Simulation summary

AgBa<sub>2</sub>AsO<sub>6</sub> (space group I4/m) | GGA-PBEsol | elastic constant C13: 87.26 GPa | elastic constant C33: 120.7 GPa | elastic constant C44: 20.43 GPa | Poisson's ratio (Hill average): 0.351 | longitudinal speed of sound in a polycrystal: 4.893 km/s | transverse speed of sound in a polycrystal: 2.343 km/s